We ran HSE06 on r2SCAN+rVV10 geometries on a vacuum-separated Hf₀.₅Zr₀.₅O₂ (101) slab containing 4 cation planes and constructed from the non-centrosymmetric orthorhombic structure (space group Pca2_1) (c as the polar axis, Hf and Zr alternating plane by plane, 1 by 2 supercell of area 74 Å² with 1 O²⁻ shifted to its positive face from its negative face) (remark: not checked against measurements; it may have no barrier to the lower form; only metastable) and found that its specific surface energy (mean of both faces) is 1.7 J m⁻², its E_rel (reference: bulk monoclinic P21/c) is 1024.9 meV per cation, its E(film with charges on its faces) − E(bare film), per charge pair is -0.197 eV, its vacuum-level shift on going from the negatively to the positively polarised face is 0.19 eV and its change in ionization potential relative to the bare film (from the bulk VBM, averaged over both surfaces) is 0.24 eV.
When a free-standing (001) film of 4 cation layers cut from polar orthorhombic (Pca21) HfO2 (polar axis c, with 1 × (F⁻ added on the positive face and O replaced by F on the negative face) per 26 Å² cell) is calculated with r2SCAN+rVV10 (remark: not checked against measurements), the specific surface energy (mean of both faces, relative to the crystal and free HF and H2O at 0 K) is 1.4 J m⁻², the E_rel w.r.t. bulk monoclinic P21/c, HF(g) and H₂O(g) at 0 K is 600.1 meV per cation, the ΔE_bulk of the parent phase relative to the m-phase (P21/c) is 44.8 meV per cation and the vacuum-level shift on going from the negatively to the positively polarised face is -1.09 eV.
We ran HSE06 on r2SCAN+rVV10 geometries on a slab model of the monoclinic ZrO₂ (1̄11) surface (P21/c, free-standing, 4 cation layers) (adsorbate-free) (remark: not checked against measurements) and found that its specific surface energy (mean of both faces) is 1.0 J m⁻², its E_rel (reference: bulk monoclinic P21/c) is 360.5 meV per cation and its absolute vacuum-level difference between the two surfaces is 0.00 eV.